DFT results

orthorhombic Cs3Hg2Br7 [Cmmm] by hybrid DFT (HSE06) => computed band gap 0.71 eV